Computed values

| Compound | Space group | System | Method | Remark | Compression modulus [GPa] |
|---|---|---|---|---|---|
| LiLuPtGe | F-43m | - | MACE-MPA-0 (machine-learned potential) | - | 124 |
| Au3Ag4 | Immm | - | EAM (force field) | - | 129 |
| monoclinic BaCaMn4As4 | Pm | - | PET-OMat-S (machine-learned potential) | not the ground state | 44 |
| hexagonal Ir3GaGe2 | P6/mmm | - | MACE-MPA-0 (machine-learned potential) | - | 188 |
| monoclinic LiScTaCoCu2Al3 | Pm | - | r2SCAN | - | 108 |
| cubic CrCo2Sn | Fm-3m | - | r2SCAN | - | 184 |
| AgAlTe2 | I-42d | - | PBEsol | - | 50 |
| trigonal MgHg2Te3 | P-3m1 | - | PET-OMAD-S (machine-learned potential) | - | 48 |
| monoclinic VFePdNi | P2/m | at the lattice parameters of MnFePdNi | SevenNet-0 (machine-learned potential) | - | 162 |
| Au8Zn2Sn | C2/m | - | MACE-MPA-0 (machine-learned potential) | - | 102 |
| tetragonal CoPtNi2Ag4 | I4mm | - | HSE06 | doubtful | 115 |
| trigonal Ta3Zr2CN4 | P3m1 | - | PBEsol | - | 293 |
| Ni4Pd3 | I4/mmm | - | r2SCAN | - | 197 |
| tetragonal Fe7Co5MnNi | P4mm | - | PET-OMat-S (machine-learned potential) | - | 177 |
| trigonal Cs2RuF6 | P-3m1 | - | PBEsol | - | 22 |
| tetragonal CdPb4Se5 | I4/mmm | at the lattice parameters of CdSn4Se5 | r2SCAN | - | 66 |
| tetragonal Sc3Cu2Cd | P4/mmm | - | HSE06 | - | 81 |
| tetragonal Ta8Si | I4/mmm | - | PET-OMat-S (machine-learned potential) | doubtful: the cell is unstable against strain in DFT | 188 |
| Hf2MoCd | P4/mmm | - | MACE-MPA-0 (machine-learned potential) | - | 118 |
| Ti2Pt2In | P4/mbm | - | PET-OMat-S (machine-learned potential) | - | 150 |
| monoclinic Mn3Fe2Co2 | Cm | - | PET-OMat-S (machine-learned potential) | - | 162 |
| hexagonal K6AsBi | P-6m2 | - | SevenNet-l3i5 (machine-learned potential) | - | 11 |
| monoclinic ScLaSe3 | P21/m | - | SevenNet-l3i5 (machine-learned potential) | - | 43 |
| Cs4Cu2PSb | Amm2 | - | r2SCAN | - | 18 |